Simulation summary

Compound, Symmetry, Method, Hole DOS effective mass [m₀], Nv at 300 K [per cm³], Separation of the two highest valence bands in the VBM spin channel [eV]
C14H14CoN8O2, P21/c, r2SCAN+rVV10, 3.7, 1.8e+20, 0.16